Calculated properties

Within r2SCAN + transition-state theory with r2SCAN vibrations, AuAl [P2_1/m, #11] (0.2 at% Al above stoichiometry, axes chosen so that β = 92°) (remark: this method missed its lab check on diffusion in compounds; a lower path may exist) is found to have a diffusion activation energy Q of Au along [010] for net transport, not tracer diffusion, at 300 °C of 1.06 eV, a log10 D_Au (cm²/s) at 100 °C, ∥ b, net transport, not tracer of -18.5, a log10 D_Au (cm²/s) at 300 °C, ∥ b, net transport, not tracer of -14.0, a log10 D_Au (cm²/s) at 400 °C, ∥ b, net transport, not tracer of -12.5, a pre-exponential D0 for net mass transport of Au along [010], non-tracer of 2e-05 cm²/s and a ΔV* for Au diffusion ∥ b (net transport, not tracer) of 0.65 atomic volumes.